First-principles data

compound	system	functional	remark	final-state (screening) part of the O 1s shift (relative to the substrate's own line) [eV]
hydroxylated wurtzite ZnO(0001), with 5.6 bridging OH per nm²	surface O atom (bonded to H and Zn, and to Zr of the adsorbate; donating an H bond to O; 0.6 Å above the adsorbate-free surface's top heavy atom) beside the adsorbed product of the step O-H* + ZrCp(NMe2)3 → O-Zr(C5H5)(NMe2)2* + HNMe2, coverage 0.92 per nm²	r2SCAN ΔSCF on r2SCAN+rVV10 geometries	its lab check passed, but had no case like this; the slab has an unscreened polarization field; the product may have lower forms	0.74